Calculated properties

Compound, Space group, Theory, Remark, Result
antiperovskite La3InN, #221, GGA-PBEsol, -, density of states within about 0.4 eV of the Fermi level 0.572 states/eV per atom; shear modulus (Hill average) 45.61 GPa; Young's modulus (Hill average) 113.0 GPa; elastic constant C11 142.7 GPa; elastic constant C12 36.65 GPa; elastic constant C44 41.24 GPa
tetragonal LaPbTe2, #123, DFT-LDA, -, density of states within about 0.4 eV of the Fermi level 0.541 states/eV per atom; energy of mixing from LaTe and PbTe in the Fm-3m structure 50.18 meV/atom
trigonal Sc3Rh2Au, #164, rSCAN, -, density of states within about 0.4 eV of the Fermi level 0.592 states/eV per atom
rock-salt YS, Fm-3m, DFT-LDA, -, density of states within about 0.4 eV of the Fermi level 0.407 states/eV per atom
B1 indium nitride, -, GGA-PBEsol, doubtful, density of states within about 0.4 eV of the Fermi level 0.029 states/eV per atom
platinum (Pt), -, r²SCAN, doubtful, density of states within about 0.4 eV of the Fermi level 1.437 states/eV per atom
TiNbH4, P4/mmm, DFT-LDA, -, density of states within about 0.4 eV of the Fermi level 0.383 states/eV per atom
rock salt lanthanum monotelluride, -, GGA-PBE, -, density of states within about 0.4 eV of the Fermi level 0.652 states/eV per atom